DFT results

Formula  Space group  Case  experiment  Functional  Remark  Total (electronic + ionic) dielectric constant
Al2 Ga1 P3  Imm2  +2% [100] uniaxial strain, lateral dimensions fixed  -  DFT (PBEsol)  -  11.4
O4 Ra3 Se2 Sr3  P-1  -  -  DFT (r2SCAN)  -  15.9
As1 Cl1 Sr2  R-3m  under biaxial strain of +1% in the (0001) plane  -  DFT (PBEsol)  -  15.2
Cs1 Lu1 O2  P6$_3$/mmc  -  -  DFT (PBEsol)  -  18.3
Na2 Se4 Si1 Zn1  I-4  -  -  DFT (PBEsol)  -  10.3
Fr2Na3Br2Cl3  Cm  -  -  DFT (r2SCAN)  -  6.5
Cs4AuCuAs2  C2/m  -  -  DFT (PBEsol)  doubtful  14.1
Sn3SbO4F3  R3  -  -  DFT (PBEsol)  -  25.0
Ge1 In4 O14 Si3  Pm  -  -  DFT (r2SCAN)  -  10.7
Cs2RbGaF6  C2/m  -  -  DFT (r2SCAN)  -  7.7
Ca2NI  P63/mmc  -  -  DFT (r2SCAN)  -  13.6
S1 Se3 Te1 Zn5  Imm2  -  -  DFT (PBEsol)  doubtful  10.5
Cd1 S1 Se1 Zn1  P-4m2  in the MgZnSSe lattice  -  DFT (r2SCAN)  -  8.9
Ba1 Ca2 O2 Sr1 Te2  P3m1  under biaxial strain of +1.2% in the (0001) plane  -  DFT (r2SCAN)  -  13.1
Al2 Ca1 O4  P2$_1$/m  uniaxially strained by -1.2% along [100]  -  DFT (r2SCAN)  -  9.7
Ba1 Ra1 Te6  P-4  -  -  DFT (r2SCAN)  doubtful  18.7
Cs1 F4 K1 O2 W1  Cm  under biaxial strain of -1.5% in the (001) plane  -  DFT (PBEsol)  -  9.5
Ag3 F7 Ti1  Cm  -  -  DFT (r2SCAN)  -  13.3
C  Fd-3m  +2.4% [111] uniaxial strain, lateral dimensions fixed  unstrained C (diamond, Fd-3m): static permittivity = 5.7 (CVD)  DFT (r2SCAN)  -  5.8
Ag2 Mg1 Si1 Te4  I-4  -  -  DFT (r2SCAN)  -  9.9
Ga1 Ir1 S1  Pmn2$_1$  -  -  DFT (PBEsol)  doubtful  28.1
Al4 In3 P7  R3m  +3.6% [1-100] uniaxial strain, lateral dimensions fixed  -  DFT (PBEsol)  -  12.2
Ag1 Al1 S4 Sn1  I-4  -  -  DFT (r2SCAN)  -  8.4
B2 C1 S1  I-42d  -  -  DFT (PBEsol)  doubtful  9.3